DFT results

According to ωB97M-V/SMD//B3LYP-D4, the breaking of the Si–N bond by two molecules of aqueous HF in a Si(NH2)F2-N(SiH3)2 cluster representing silicon nitride (associative mechanism, 3 additional explicit waters, preformed etchant complex at 1 mol/L) (remark: this method missed its lab check) has a relative Gibbs energy of TS4 (Si-N bond breaking, 25 °C, separated reactants set to zero) of -74.1 kJ/mol and a product-complex free energy at 25 °C, referenced to the free reactants of -114.8 kJ/mol.
According to ωB97M-V/SMD//B3LYP-D4, the aqueous cleavage of the Si-N bond of SiF3-N(CH3)2 (a cluster model of SiCN) by OH⁻ (3 further explicit waters, etchant at 1 mol/L, associative path) (remark: this method missed its lab check; no saddle was found, so a constrained structure stands in for it) has a relative Gibbs energy of TS4 (Si-N bond breaking, 25 °C, separated reactants set to zero) of -62.3 kJ/mol.
At the PBE0-D3(BJ)/SMD//B3LYP-D4 level, HF2⁻-mediated Si–O bond scission in the SiO2 model cluster Si(OSiH3)F2-OSiH3 in water (extra explicit waters: 6, etchant: 1 M, mechanism: associative) (remark: this method missed its lab check) shows a relative Gibbs energy of TS4 (Si-O bond breaking, 25 °C, separated reactants set to zero) of 22.5 kJ/mol and a product-complex free energy at 25 °C, referenced to the free reactants of 3.7 kJ/mol.
According to LC-ωPBE-D3(BJ)/SMD//B3LYP-D4, the bond-cleaving attack of HF, accompanied by H3PO4, on the Si–N bond of the Si3N4 cluster model Si(NHSiH3)2F-NHSiH3 in water (associative mechanism, 3 additional explicit waters, preformed etchant complex at 1 mol/L) (remark: this method missed its lab check; in ωB97M-V/SMD it lies below a neighboring minimum, so is no barrier from that side) has a fourth transition-state free energy with respect to infinitely separated reactants (2 hydrogen transfers, 25 °C) of -19.8 kJ/mol.
According to PBE0-D3(BJ)/SMD//B3LYP-D4, the aqueous cleavage of the Si-O bond of Si(NH2)2(OH)-OSiH3 (a cluster model of silicon oxynitride) by HF with HCl (3 further explicit waters, etchant at 1 mol/L, its parts already together, associative path) (remark: this method missed its lab check) has a Gibbs free energy of TS4 (Si–O bond formation) relative to the separated reactants at 25 °C of -79.1 kJ/mol, a Gibbs free energy of the fourth intermediate (adduct) relative to the separated reactants at 25 °C of -95.9 kJ/mol, a ΔG for forming the fifth intermediate, an adduct, from the separate reactants at 25 °C of -81.2 kJ/mol, a relative Gibbs energy of adduct IM6 at 25 °C (separated reactants = 0) of -70.3 kJ/mol, a Gibbs free energy of the Si–O-cleavage TS7 relative to the free reactants at 25 °C of -62.9 kJ/mol and a product-complex free energy at 25 °C, referenced to the free reactants of -98.5 kJ/mol.
At the ωB97M-V/SMD//B3LYP-D4 level, Zr–O bond cleavage in ZrF3-OZr(OH)3 (a cluster model of ZrO2) by H2O2 in aqueous solution with the reagent's O–O bond left intact (1 M etchant, 3 more waters treated explicitly, bond from the metal to the incoming group forms first) (remark: this method missed its lab check; includes the metal's uptake of water; the metal may hold too few waters; forms with a further bridge, which can be much lower, were left out) shows a relative Gibbs energy of TS4 (Zr-O bond breaking, 25 °C, separated reactants set to zero) of -69.4 kJ/mol.
According to ωB97M-V/SMD//B3LYP-D4, HF2⁻-mediated V–O bond scission in the V2O5 model cluster VO(OH)2-OVO(OH)2 in water (1 M etchant, 3 more waters treated explicitly, bond from the metal to the incoming group forms first) (remark: this method missed its lab check; includes the metal's uptake of water; the metal may hold too few waters; forms with a further bridge, which can be much lower, were left out) has a relative Gibbs energy of TS4 (V-O bond breaking, 25 °C, separated reactants set to zero) of 12.2 kJ/mol and a product-complex free energy at 25 °C, referenced to the free reactants of -7.3 kJ/mol.
At the r2SCAN-D4/SMD//B3LYP-D4 level, F⁻-induced Si–N bond scission in SiF3-NHSiH3 (a cluster representing silicon nitride) in water (extra explicit waters: 6, etchant: 1 M, mechanism: associative) (remark: this method missed its lab check; in ωB97M-V/SMD it lies below a neighboring minimum, so is no barrier from that side) shows a fourth transition-state free energy with respect to infinitely separated reactants (2 hydrogen transfers, 25 °C) of -30.6 kJ/mol.
At the r2SCAN-D4/SMD//B3LYP-D4 level, the aqueous cleavage of the Si-O bond of SiF3-OSiH3 (a cluster model of SiO2) by water (2 further explicit waters, in pure water, associative path) (remark: this method missed its lab check) shows a relative Gibbs energy of TS4 (Si-O bond breaking, 25 °C, separated reactants set to zero) of 27.4 kJ/mol and a product-complex free energy at 25 °C, referenced to the free reactants of 18.6 kJ/mol.
According to r2SCAN-D4/SMD//B3LYP-D4, the splitting of the Si–Si bond of the SiGe model cluster SiF3-Si(GeH3)3 in water with OH⁻ as the etching species (extra explicit waters: 3, etchant: 1 M, mechanism: associative) (remark: this method missed its lab check) has a ΔG‡ of TS4 (H transfer) measured from the separated reactants at 25 °C of -49.9 kJ/mol and a product-complex free energy at 25 °C, referenced to the free reactants of -158.1 kJ/mol.
According to LC-ωPBE-D3(BJ)/SMD//B3LYP-D4, Si-Si bond cleavage in SiF3-SiH(SiH3)2 (a cluster model of silicon) by F⁻ in aqueous solution (extra explicit waters: 3, etchant: 1 M, mechanism: associative) (remark: this method missed its lab check; in ωB97M-V/SMD it lies below a neighboring minimum, so is no barrier from that side) has a fourth transition-state free energy with respect to infinitely separated reactants (2 hydrogen transfers, 25 °C) of 26.3 kJ/mol.
At the PBE0-D3(BJ)/SMD//B3LYP-D4 level, hydrolytic Si–N scission mediated by aqueous H2SO4 in a Si(NH2)3-N(SiH3)2 cluster representing silicon nitride (associative mechanism, 3 additional explicit waters, preformed etchant complex at 1 mol/L) (remark: this method missed its lab check) shows a relative Gibbs energy of TS4 (Si-N bond breaking, 25 °C, separated reactants set to zero) of -41.1 kJ/mol.
According to ωB97M-V/SMD//B3LYP-D4, the aqueous cleavage of the Si-O bond of Si(OH)2-O in the ring Si(OH)2O(SiH2O)3 (a cluster model of SiO2) by HF (3 further explicit waters, etchant at 1 mol/L, associative path) (remark: this method missed its lab check) has a relative Gibbs energy of TS4 (Si-O bond breaking, 25 °C, separated reactants set to zero) of 43.8 kJ/mol.
At the LC-ωPBE-D3(BJ)/SMD//B3LYP-D4 level, the attack of aqueous F⁻, accompanied by NH4⁺, on SiCN (modeled by the Si(CH3)(NH2)2-NHSiH3 cluster) with rupture of the Si–N bond (associative mechanism, 3 additional explicit waters, preformed etchant complex at 1 mol/L) (remark: this method missed its lab check) shows a relative Gibbs energy of TS4 (Si-N bond breaking, 25 °C, separated reactants set to zero) of 39.0 kJ/mol and a product-complex free energy at 25 °C, referenced to the free reactants of -27.2 kJ/mol.